Calculated properties

Compound & Space group & Functional & Cell volume per atom [Å³/atom] \\
\hline
intermetallic KNiSn & No. 129 & DFT-r2SCAN & 27.2 \\
bismuth cobaltate & No. 54 & r2SCAN+U & 13.8 \\